{"formula": "4H-SiC(000-1) slab whose top C atoms each carry one H, after adsorbing 1.0 HCl per nm²", "case": "cell area 0.98 nm²", "xc": "r²SCAN+rVV10", "remark": "a rebuilt layer, which a real surface needn't reach; on the hexagonally stacked one of this polytype's two terraces", "number of cleaved back bonds in the supercell": 1}
{"formula": "tetragonal TaAs", "sg": "I4₁md", "case": "isolated 2.34 nm thick (001) slab, at 300 K, transport along the less conducting in-plane <100> axis, 16 atomic planes, top and bottom surfaces differ, upper one terminated by Ta", "xc": "PBEsol on rescaled r²SCAN geometries", "remark": "not checked against measurements; a lower magnetic state may have been missed; the relaxation wasn't fully converged", "ballistic-limit G/W (chemical potential shift Δμ = -0.2 eV) [G₀/nm]": 10.9, "ballistic-limit G/W (chemical potential shift Δμ = -0.1 eV) [G₀/nm]": 9.67, "ballistic-limit G/W (chemical potential shift Δμ = +0.1 eV) [G₀/nm]": 6.02, "ballistic-limit G/W (chemical potential shift Δμ = +0.2 eV) [G₀/nm]": 4.93}
{"formula": "clean c-TaN(100) with a distorted structure", "case": "W atom (bonded to 6 F, and to N and Ta of the surface) of intact adsorbed WF6, surface coverage 0.65 nm⁻²", "xc": "r²SCAN+rVV10", "remark": "the thin slab distorts; the surface is metastable, as it has a lower form; a lower magnetic state wasn't used; a bond of the surface opens", "d_min(W–F) [Å]": 1.91, "maximum W–F bond length [Å]": 2.16, "bond length between adsorbate W and surface N [Å]": 2.20, "bond length between adsorbate W and surface Ta [Å]": 2.56, "z − z(top heavy atom of the adsorbate-free surface) [Å]": 1.6}
{"formula": "short-circuited CoSi₂(001)/Hf₀.₅Zr₀.₅O₂(001)/CoSi₂(001) capacitor with a ferroelectric Pca2_1 film and Si-terminated electrodes", "case": "8 cation planes thick, ordered alloy, fluorite-type CoSi2 strained to fit the film, abrupt single-domain model, polarization counted from cubic fluorite, with 1/2 O added and 1/2 H added for each outermost cation at its top interface, polarized toward the top interface", "xc": "LDA on r²SCAN+rVV10 geometries", "remark": "not checked against measurements; the electrode is strained by up to 5.1%; an electrode reconstructed; includes any change in the interface's reconstruction", "energy change from the stoichiometric interface relative to O₂ and H₂ at 0 K, uncorrected [eV per OH added]": -4.43}
{"formula": "gaseous InH(OtBu)", "case": "name: (tert-butoxo)hydridoindium", "xc": "binary-encounter-Bethe (BEB) theory on G0W0 levels//ωB97X-D3(BJ)", "remark": "not checked against measurements", "σ_ion (total, electron impact, 50 eV) [Å²]": 17.6, "σ_ion (total, electron impact, 70 eV) [Å²]": 18.6, "σ_ion (total, electron impact, 100 eV) [Å²]": 18.2, "σ_ion (total, electron impact, 200 eV) [Å²]": 14.7, "σ_ion (total, electron impact, 500 eV) [Å²]": 8.83, "σ_ion (total, electron impact, 1000 eV) [Å²]": 5.41}
{"formula": "amorphous 2:3:1 indium-gallium-zinc oxide", "case": "O atom (neighbours Ga at 1.82 Å (which has 4 O), Ga at 1.86 Å (4 O), Zn at 1.91 Å (3 O); 3.62 Å from the defect) at an O vacancy (charge 0; the missing O was bonded to 2 Ga and 1 Zn; nearest metals Ga at 0.9 Å, Ga at 2.0 Å, Zn at 2.2 Å, Zn at 2.9 Å and Ga at 3.2 Å)", "xc": "HSE06 ΔSCF on r²SCAN geometries", "remark": "not checked against measurements; a learned potential made the glass; includes a lasting rearrangement of the glass", "O 1s core-level binding energy shift relative to the O average in the defect-free film [eV]": 0.78}
{"formula": "Zn₂SnO₄ (P₄₁₂₂) with a 3.12% Mo fraction on the Zn sublattice (7.7×10²⁰ cm⁻³)", "case": "neutral dopants periodically arranged on sites with 6-fold oxygen coordination, undoped lattice constants from r2SCAN, SOC omitted", "xc": "TASK on r²SCAN geometries", "remark": "not checked against measurements", "εF − εc for rigid undoped-host bands at matched electron concentration [eV]": 0.888, "D(EF) for rigid bands of the pure host at matched electron density [per eV per cm³]": 1.6e+21}
{"formula": "Ta", "sg": "Im-3m", "case": "randomly placed Nb atoms on Ta sites, 12.0 per 100 lattice sites", "xc": "DFT (PBEsol)", "N(EF) [states/(eV atom)]": 1.2}
{"formula": "Ca-Ge codoped zincblende AlN with 16.7% and 16.7% of the cations replaced, respectively", "case": "no applied stress, one SQS realization with cell contents Al₃₂Ca₈Ge₈N₄₈", "xc": "DFT (PBEsol)", "remark": "not checked against measurements", "ΔE vs. wurtzite (B4) [meV per formula unit]": 49.2}
{"formula": "product complex of the gas-phase protolysis Ir(EtCp)(CO)2 + N2H4 → Ir(NH2NH)(CO)2 + EtCpH", "case": "singlet; EtCpH: 1-ethylcyclopentadiene", "xc": "PBE0-D3(BJ)//ωB97X-D3(BJ)", "remark": "not checked against measurements", "enthalpy at 298 K with respect to the infinitely separated reactants [kJ/mol]": 51.5}
{"formula": "SnF₄(001) facet", "case": "ligand transfer F* + Ga(CH3)3 → CH3* + GaF(CH3)2, which hands CH3 to a top Sn atom (originally bonded to 6 F), cell area 1.65 nm²", "xc": "RPBE//r²SCAN+rVV10", "remark": "not checked against measurements", "reaction energy ΔE = E(separated products) − E(separated reactants) [eV]": -1.14, "energy of reaction from the isolated reactants to the adsorbed products, without desorption [eV]": -1.34, "desorption energy (E_des) of the gas-phase product [eV]": 0.20}
{"formula": "amorphous Ga-Zn oxide (Ga:Zn = 1:1)", "case": "Zn atom (bonded to 4 O; 2.98 Å from the defect) at interstitial H (charge -1; as H on metal; nearest metals Ga at 1.6 Å, Zn at 2.1 Å, Ga at 2.9 Å, Zn at 3.0 Å and Zn at 3.3 Å)", "xc": "HSE06 on r²SCAN geometries", "remark": "such values missed their lab check; a learned potential made the glass; usually not the lowest form at this charge", "⁶⁷Zn quadrupole coupling constant (C_Q) [MHz]": 16.8}
{"formula": "vapor-phase conversion of Ti(CH₃)Cl₃ and AlH(CH₃)₂ into TiH(CH₃)Cl₂ and Al(CH₃)₂Cl by exchange of ligands", "xc": "r²SCAN-D4//ωB97X-D3(BJ)", "remark": "not checked against measurements", "heat of reaction ΔH at 298 K [kJ/mol]": 26.4}
{"formula": "cubic TiN", "sg": "Fm-3m", "case": "hafnium at the titanium position (Hf_{Ti}), rich limits from the elemental reference phases or the onset of spontaneous vacancy formation, neglecting secondary compound phases", "xc": "PBEsol on r²SCAN geometries", "remark": "not checked against measurements", "dissolution energy of Hf from bulk Hf (Ti-rich) [eV]": -0.67, "dissolution energy of Hf from bulk Hf (N-rich) [eV]": -3.21}
{"formula": "solid Ni(C11H17O2)2 (C11H17O2 has SMILES C=CCCCCC(C(C)=O)=C(C)[O-])", "case": "P2/c molecular crystal with 2 formula units in the primitive unit cell", "xc": "rev-vdW-DF2", "density [g cm⁻³]": 1.310, "length of the crystallographic unique axis [Å]": 4.796}
{"formula": "HfZrO4", "sg": "Pc", "case": "La on Hf's site next to Y on Zr's site, polar orthorhombic phase, Hf and Zr in alternate (001) planes, charge 0, atom: Y with 7 O at 2.19 to 2.35 Å, part of the defect", "xc": "DFT (r2SCAN)", "ground-state q_Bader(Y) [e]": 2.23}